DFT results

cubic LiRhGa2 in No. 225, Pd_{Rh}, 1 out of 8
functional: DFT-PBEsol
density of states within about 0.4 eV of the Fermi energy: 0.372 states/eV per atom